r2SCAN meta-GGA run on Sr2MgAlN3 (P4_1) finished: net spin moment = 0.0 μB per atom
r2SCAN+U run on La3Cu3MnO7 (R3m) finished: net spin moment = 0.0 μB per atom
r2SCAN+rVV10 run on CoPtGa2Te6 (P-31m) finished: net spin moment = 0.0 μB per atom
r2SCAN meta-GGA run on Y4Co19Ir (Amm2) finished: net spin moment = 1.3 μB per atom